[PET-MAD-S 1.6 (machine-learned potential)] Mg3Cd2ZnSe6 (space group P-4m2) (remark: without LO-TO splitting): top optical phonon = 332 cm⁻¹
[PBEsol] AgCuS (space group Cmcm), -3% biaxial strain in the (001) plane (remark: without LO-TO splitting): top optical phonon = 346 cm⁻¹
[SevenNet-l3i5 (machine-learned potential)] V3Cr2 (space group R-3m) (remark: without LO-TO splitting): top optical phonon = 270 cm⁻¹
[SevenNet-0 (machine-learned potential)] Ti4RuRh (space group P4/mmm) (remark: without LO-TO splitting): top optical phonon = 245 cm⁻¹
[vdW-DF-C09] BaMgTe2 (space group P4/mmm) (remark: without LO-TO splitting): top optical phonon = 157 cm⁻¹
[SevenNet-0 (machine-learned potential)] RuIr6Ni (space group P4/mmm) (remark: without LO-TO splitting): top optical phonon = 186 cm⁻¹
[PET-OMat-S (machine-learned potential)] RhCo3P (space group Pm-3m) (remark: without LO-TO splitting): top optical phonon = 562 cm⁻¹
[PET-MAD-S 1.6 (machine-learned potential)] ordered InP0.5As0.5 (space group Pm) (remark: without LO-TO splitting): top optical phonon = 313 cm⁻¹
[PET-OMat-S (machine-learned potential)] Ag6CdIn (space group P4/mmm) (remark: without LO-TO splitting): top optical phonon = 140 cm⁻¹
[rVV10] C3H9In (space group P4_2/n), 4.5 GPa (remark: without LO-TO splitting): top optical phonon = 3147 cm⁻¹
[LDA] joséite-B (Bi4Te2S) (remark: without LO-TO splitting): top optical phonon = 197 cm⁻¹
[r2SCAN] MgPbZn2Se4 (space group I-42m) (remark: without LO-TO splitting): top optical phonon = 297 cm⁻¹
[LDA] RbVN2 (space group Fd-3m) (remark: without LO-TO splitting): top optical phonon = 1113 cm⁻¹
[rev-vdW-DF2] LaH2Br (space group R-3m) (remark: without LO-TO splitting): top optical phonon = 1101 cm⁻¹
[SevenNet-0 (machine-learned potential)] Pd3Co2AgIn2 (space group R3m) (remark: without LO-TO splitting): top optical phonon = 181 cm⁻¹
[SevenNet-l3i5+D3(BJ) (machine-learned potential)] Au2Bi2O2SSe (space group P4mm) (remark: without LO-TO splitting): top optical phonon = 450 cm⁻¹
[PET-OMat-S+D3(BJ) (machine-learned potential)] HfSn4S4Se6 (space group P3m1) (remark: without LO-TO splitting): top optical phonon = 328 cm⁻¹
[PBEsol] Zr2FeSi3 (space group P63/mmc) (remark: without LO-TO splitting): top optical phonon = 436 cm⁻¹
[SevenNet-l3i5 (machine-learned potential)] Ir2PtCu (space group P4/mmm) (remark: without LO-TO splitting): top optical phonon = 247 cm⁻¹
[PET-OMat-S (machine-learned potential)] Sr2CoGa2O6 (space group C2/m) (remark: without LO-TO splitting): top optical phonon = 717 cm⁻¹
[SevenNet-0 (machine-learned potential)] ordered Sn3Al0.5Ga0.5N (space group Amm2) (remark: doubtful: it relaxed to a cell whose proportions differ from the given one's by over 8%; without LO-TO splitting): top optical phonon = 241 cm⁻¹
[PET-OMat-S (machine-learned potential)] CsHgScCl6 (space group P312) (remark: without LO-TO splitting): top optical phonon = 282 cm⁻¹
[PET-OMat-S (machine-learned potential)] YAgCuIn (space group F-43m) (remark: without LO-TO splitting): top optical phonon = 163 cm⁻¹
[MACE-MPA-0 (machine-learned potential)] CdPt5Pd2 (space group I4/mmm) (remark: without LO-TO splitting): top optical phonon = 185 cm⁻¹
[SevenNet-0 (machine-learned potential)] V2Rh (space group I4/mmm) (remark: without LO-TO splitting): top optical phonon = 275 cm⁻¹
[PBEsol] AgBiSiSe4 (space group I-4) (remark: without LO-TO splitting): top optical phonon = 392 cm⁻¹
[LDA] K2CdCl4 (space group C2/m) (remark: without LO-TO splitting): top optical phonon = 249 cm⁻¹
[MACE-MPA-0 (machine-learned potential)] Fe2Au6Ni (space group C2/m) (remark: without LO-TO splitting): top optical phonon = 176 cm⁻¹
[r2SCAN] NpAl3 (space group Pm-3m), +3% [110] uniaxial strain (remark: not the ground state; doubtful; without LO-TO splitting): top optical phonon = 271 cm⁻¹
[MACE-MPA-0 (machine-learned potential)] Hf4S (space group Pm-3m) (remark: without LO-TO splitting): top optical phonon = 393 cm⁻¹
[MACE-MPA-0 (machine-learned potential)] MoRhCoCu (space group F-43m) (remark: not the ground state; without LO-TO splitting): top optical phonon = 195 cm⁻¹
[PET-OMAD-S (machine-learned potential)] ordered Cd0.25Zn0.75S0.75Se0.25 (space group P3m1) (remark: without LO-TO splitting): top optical phonon = 327 cm⁻¹